DFT results

formula	case	theory	remark	thermodynamic charge transition level ε(-1/-2) referenced to the Al0.25Ga0.75N valence band maximum [eV]
interstitial O near the interface of SiO2 on the polar faces of Al0.25Ga0.75N	0.3 Å into the amorphous SiO2 from interface 2, the N face, (000-1), of Al0.25Ga0.75N against SiO2, bonded to 1 Ga + 1 O + 1 Si at charge +2, bonded to 1 Ga + 1 Si at charge -2	TASK	one site in one model; a metastable level in HSE06; not converged with the cell's size; an unsure charge correction; its depth differs with its charge; the same calculation in HSE06 missed its lab check	0.19